amorphous In-Ga oxide (In:Ga = 3:1), Ga atom (bonded to 4 O at 1.82 to 1.84 Å), defect-free, quenched sample 3
functional: HSE06 on r²SCAN geometries
remark: such values missed their lab check; a learned potential made the glass
NQCC C_Q for Ga-71: 15.1 MHz

amorphous oxide with a metal composition of In:Ga:Zn = 1:2:1, Ga atom (bonded to 5 O; 2.72 Å from the defect) at an O vacancy holding two H (charge +2; as one H on metal and a hydroxyl; the missing O was bonded to 1 In, 2 Ga and 1 Zn; nearest metals Zn at 1.8 Å, In at 2.0 Å, Ga at 2.4 Å, Ga at 2.8 Å and Ga at 3.2 Å)
functional: r2SCAN meta-GGA
remark: such values missed their lab check; a learned potential made the glass; includes a lasting rearrangement of the glass
NQCC C_Q for Ga-71: 16.0 MHz
η$_{Q}$: 0.55